With vdW-DF-cx, we obtain for FeCo2Zn in Fm-3m an average volume per atom of 11.1 Å³/atom.